Simulation summary

r²SCAN+rVV10//rev-vdW-DF2 run on reaction NbCl₅(g) + 13/4 SiH₂Cl₂(g) → NbSi₂(s) + 5/4 SiCl₄(g) + 13/2 HCl(g) (remark: this method missed its lab check, putting depositions too far uphill) finished: electronic energy change of the reaction, ΔE = 2.95 eV, free energy of reaction, ΔGr, at 200 °C and a partial pressure of 1 bar for each gas = 1.02 eV, free energy of reaction, ΔGr, at 300 °C and a partial pressure of 1 bar for each gas = 0.64 eV, free energy of reaction, ΔGr, at 400 °C and a partial pressure of 1 bar for each gas = 0.26 eV
r²SCAN+rVV10//rev-vdW-DF2 run on reaction Mo((CH3)3CN)2(N(CH3)2)2(g) + 16/3 O3(g) → Mo(s) + 12 CO(g) + 15 H2(g) + 4 NO(g) (remark: this method missed its lab check, putting depositions too far uphill) finished: electronic energy change of the reaction, ΔE = -6.69 eV, free energy of reaction, ΔGr, at 200 °C and a partial pressure of 1 bar for each gas = -26.70 eV, free energy of reaction, ΔGr, at 300 °C and a partial pressure of 1 bar for each gas = -30.12 eV, free energy of reaction, ΔGr, at 400 °C and a partial pressure of 1 bar for each gas = -33.55 eV
optB88-vdW//rev-vdW-DF2 run on the reaction Ir(CH2CHCH2)(CO)3(g) → Ir(s) + 1/2 CH3CHCH2(g) + 1/2 CH2CCH2(g) + 3 CO(g) (remark: this method missed its lab check, putting depositions too far uphill) finished: electronic energy change of the reaction, ΔE = 2.23 eV, free energy of reaction, ΔGr, at 200 °C and a partial pressure of 1 bar for each gas = -0.04 eV, free energy of reaction, ΔGr, at 300 °C and a partial pressure of 1 bar for each gas = -0.47 eV, free energy of reaction, ΔGr, at 400 °C and a partial pressure of 1 bar for each gas = -0.90 eV
rev-vdW-DF2 run on the reaction 1/2 [RhCl(CO)2]2(g) + 1/6 B2H6(g) → Rh(s) + 1/3 BCl3(g) + 2 CO(g) + 1/2 H2(g) (remark: this method missed its lab check, putting depositions too far uphill) finished: electronic energy change of the reaction, ΔE = 1.13 eV, free energy of reaction, ΔGr, at 200 °C and a partial pressure of 1 bar for each gas = -0.44 eV, free energy of reaction, ΔGr, at 300 °C and a partial pressure of 1 bar for each gas = -0.73 eV, free energy of reaction, ΔGr, at 400 °C and a partial pressure of 1 bar for each gas = -1.02 eV